DFT results

* the transition state of the gas-phase silylation ReCl5 + Si2H6 → Re(SiH3)Cl4 + SiH3Cl, triplet path: ωB97X-V distance between the Si and Cl atoms of the bond being made 2.34 Å, Mayer bond order between the bond-forming Si and Cl atoms 0.62
* transition state of the gas-phase addition Mo((CH3)3CN)2Cl2 + SiH2Cl2 → Mo(SiH2ClNC(CH3)3)((CH3)3CN)Cl3, singlet path: ωB97X-D3(BJ) Si···Cl separation in the bond undergoing cleavage 2.29 Å, MBO(Si–Cl) for the breaking bond 0.78, distance between the Mo and Cl atoms of the bond being made 3.42 Å, Mayer bond order between the bond-forming Mo and Cl atoms 0.20, distance between the Si and N atoms of the bond being made 1.84 Å, Mayer bond order between the bond-forming Si and N atoms 0.76